Simulation summary

With DFT-LDA, we obtain for Ag₄Sr₄Te₃SBr₄ (I4mm) (remark: doubtful: it includes the strain energy of another functional's geometry) a mixing energy relative to SrAgTeBr and SrAgSBr in the P4/nmm structure of -2.455 meV atom⁻¹.